Computed values

tetragonal TaVMn2Ir2Al2 (P-4m2)
functional: r²SCAN
real part ε1 of the complex permittivity for 633 nm light: 31
ε″(633 nm): 36

hexagonal ZrPd2Zn3 (P6/mmm)
functional: r²SCAN
real part ε1 of the complex permittivity for 633 nm light: -1.9
ε″(633 nm): 16

Ca2NiRuGe2 (P-4m2)
functional: r²SCAN
real part ε1 of the complex permittivity for 633 nm light: -1.9
ε″(633 nm): 14

tetragonal Ba2Pt3ZnGa4 (P-4m2)
functional: r²SCAN
real part ε1 of the complex permittivity for 633 nm light: -5.9
ε″(633 nm): 16

hexagonal ordered Hf0.5Zr0.5Sb0.5As0.5 (P63mc)
functional: r²SCAN
real part ε1 of the complex permittivity for 633 nm light: 4.3
ε″(633 nm): 17

cubic SrPd4Si12 (Im-3)
functional: r²SCAN
real part ε1 of the complex permittivity for 633 nm light: 0.39
ε″(633 nm): 21

orthorhombic Cu3Te2Se (Imm2)
functional: r²SCAN
real part ε1 of the complex permittivity for 633 nm light: -5.9
ε″(633 nm): 1.5

Sr2MgTaO6 (Fm-3m)
functional: r²SCAN
real part ε1 of the complex permittivity for 633 nm light: 2.1
ε″(633 nm): 0.24

orthorhombic Zr5Ga2Sn2 (Cmce)
functional: r²SCAN
real part ε1 of the complex permittivity for 633 nm light: 3.8
ε″(633 nm): 16

orthorhombic VPd3Pt2 (Cmmm)
functional: r²SCAN
real part ε1 of the complex permittivity for 633 nm light: -10
ε″(633 nm): 35

rhombohedral Mg4NiPd2 (R-3m)
functional: r²SCAN
real part ε1 of the complex permittivity for 633 nm light: -9.9
ε″(633 nm): 13

orthorhombic Y2Ni2Ga (Immm)
functional: r²SCAN
real part ε1 of the complex permittivity for 633 nm light: -0.46
ε″(633 nm): 18

cubic YbMgCd2 (Fm-3m)
functional: r²SCAN
real part ε1 of the complex permittivity for 633 nm light: -4.2
ε″(633 nm): 16

orthorhombic Sr3Ir2Ge3 (Cmcm)
functional: r²SCAN
real part ε1 of the complex permittivity for 633 nm light: -0.57
ε″(633 nm): 11

monoclinic K2CdTl3 (Cm)
functional: r²SCAN
real part ε1 of the complex permittivity for 633 nm light: 5.1
ε″(633 nm): 17

hexagonal MgCo2Al9 (P6/mmm)
functional: r²SCAN
real part ε1 of the complex permittivity for 633 nm light: 12
ε″(633 nm): 25

MgRhPdZn (F-43m)
functional: r²SCAN
real part ε1 of the complex permittivity for 633 nm light: -3.6
ε″(633 nm): 18

tetragonal Y2AuZn (P4/mmm)
functional: r²SCAN
real part ε1 of the complex permittivity for 633 nm light: -1.8
ε″(633 nm): 12

monoclinic Pd5Se (C2/m)
functional: r²SCAN
real part ε1 of the complex permittivity for 633 nm light: -8.0
ε″(633 nm): 21

orthorhombic BaPd2Sn5 (Immm)
functional: r²SCAN
real part ε1 of the complex permittivity for 633 nm light: -12
ε″(633 nm): 21

cubic HfTiMoNi (F-43m)
functional: r²SCAN
real part ε1 of the complex permittivity for 633 nm light: -3.9
ε″(633 nm): 24

MgAl8 (I4/mmm)
functional: r²SCAN
real part ε1 of the complex permittivity for 633 nm light: -54
ε″(633 nm): 33

orthorhombic V5W6Mo (Immm)
functional: r²SCAN
real part ε1 of the complex permittivity for 633 nm light: 0.11
ε″(633 nm): 24

orthorhombic Sc3AuN (Imma)
functional: r²SCAN
real part ε1 of the complex permittivity for 633 nm light: 5.4
ε″(633 nm): 11

cubic ZnAl5S8 (F-43m)
functional: r²SCAN
real part ε1 of the complex permittivity for 633 nm light: 3.3
ε″(633 nm): 0.34

TiTaPdCu (P4mm)
functional: r²SCAN
real part ε1 of the complex permittivity for 633 nm light: 5.1
ε″(633 nm): 28

orthorhombic Hf3NbC4 (Cmmm)
functional: r²SCAN
real part ε1 of the complex permittivity for 633 nm light: 9.5
ε″(633 nm): 9.6

Mg3TiRh4 (R-3m)
functional: r²SCAN
real part ε1 of the complex permittivity for 633 nm light: 0.96
ε″(633 nm): 22

monoclinic La8CoNi2Ru (P2/m)
functional: r²SCAN
real part ε1 of the complex permittivity for 633 nm light: 1.2
ε″(633 nm): 19

tetragonal FeCoGa2 (P4/mmm)
functional: r²SCAN
real part ε1 of the complex permittivity for 633 nm light: -0.73
ε″(633 nm): 14

La8As3NTe4 (R-3m)
functional: r2SCAN+rVV10
real part ε1 of the complex permittivity for 633 nm light: 7.2
ε″(633 nm): 2.4

tetragonal CrNi9Ge2 (P4/mmm)
functional: r²SCAN
real part ε1 of the complex permittivity for 633 nm light: -13
ε″(633 nm): 27